| Compound | Symmetry | Case | Theory | Remark | Result |
|---|---|---|---|---|---|
| zinc-blende GeSi | F-43m | interstitial Al, in the growth that favours it most | r²SCAN with HSE06 band edges | - | formation energy for E$_{F}$ in the middle of the band gap 3.02 eV |
| rhombohedral YOF | - | Na diffusing interstitially, q=+1 | RPA+ on r²SCAN's orbitals | this method missed its lab check | activation energy for migration in the (0 0 1) plane 3.41 eV |
| K$_{2}$MoOCl$_{5}$(001) slab | Pnma | top layer Cl, then OCl and Cl, from the bulk band edges | HSE | - | EA 4.4 eV |
| K$_{3}$OBr | Pm$\bar{3}$m | - | r²SCAN+rVV10 | - | nearest-neighbour bond length d(K–O) 2.57 Å; nearest-neighbour bond length d(K–Br) 3.64 Å |
| GaAlP2 | I-42d | Si on Ga's site, in the growth that favours it most | r²SCAN with HSE06 band edges | - | charge-state +1 formation energy (E$_{F}$ at the VB maximum) -1.10 eV; charge-state 0 formation energy (E$_{F}$ at the VB maximum) 1.14 eV; charge-state -1 formation energy (E$_{F}$ at the VB maximum) 3.73 eV |
| CHKN$_{2}$(011) slab | P2$_{1}$2$_{1}$2$_{1}$ | top layer H, then NH | r²SCAN+rVV10 | - | Δz of surface H (positive away from the slab center) 0.56 Å |
| magnesium mercury selenide (MgHg$_{3}$Se$_{4}$) | P$\bar{4}$3m | Ce-on-Hg substitution (CeHg), in the growth that favours it most | r²SCAN+rVV10 with HSE06 band edges | further charges may be stable | formation energy for E$_{F}$ in the middle of the band gap 0.87 eV |
| ScAlTeO6 | P-31c | O vacancy | r²SCAN with HSE06 band edges | further charges may be stable | full width at half maximum of the emission band at 300 K for electron capture at charge +1 0.74 eV |
| magnesium cadmium telluride (MgCd$_{4}$Te$_{5}$) | R3m | (11$\bar{2}$0) facet, top layer MgCd$_{4}$Te$_{5}$, then MgCd$_{4}$Te$_{5}$, from the bulk band edges | HSE | - | ionization potential (IP) 5.8 eV |
| BaAlGe | P-6m2 | (0001) surface, ending in AlGe over Ba | r²SCAN | - | vacuum work function 4.5 eV |
| α-B$_{6}$O | - | N-on-O substitution (NO) | r²SCAN with HSE06 band edges | further charges may be stable | luminescence band width at 300 K for capture of a hole by the defect with charge -1 0.29 eV |
| GaP$_{3}$O$_{9}$(100) slab | P2$_{1}$/c | top layer 2 O, then Ga, from the bulk band edges | HSE | - | ionization potential (IP) 9.4 eV |
| hafnium zirconium oxide (HfZrO$_{4}$) | Pc | pair made of a Zr-site vacancy and H in an interstitial position (V$_\text{Zr}$–H$_\text{i}$), an ordered alloy | HSE | - | metastable double acceptor level (2−/−) above E$_{v}$ 1.98 eV; metastable double acceptor level (2−/−) below E$_{c}$ 3.60 eV; metastable triple acceptor level (3−/2−) above E$_{v}$ 1.38 eV; metastable triple acceptor level (3−/2−) below E$_{c}$ 4.20 eV |
| barium calcium tungsten oxide (Ba$_{2}$CaWO$_{6}$) | I4/m | vanadium-on-W substitution | DD-RSH-CAM | further charges may be stable | transition level (−/+) above E$_{v}$ 2.50 eV; transition level (−/+) below E$_{c}$ 3.08 eV; double acceptor level (2−/−) above E$_{v}$ 3.24 eV; double acceptor level (2−/−) below E$_{c}$ 2.34 eV |
| Hf$_{3}$GeO$_{8}$ | P$\bar{4}$3m | O self-interstitial (O$_\text{i}$) | r²SCAN with HSE06 band edges | further charges may be stable | donor level (0/+) above E$_{v}$ 1.01 eV; donor level (0/+) below E$_{c}$ 5.09 eV; transition level (2−/0) above E$_{v}$ 2.62 eV; transition level (2−/0) below E$_{c}$ 3.48 eV |
| Ge$_{2}$MoO$_{6}$(11$\bar{1}$) slab | C2/c | top layer O, then Ge, from the bulk band edges | r²SCAN+U | - | EA 5.0 eV |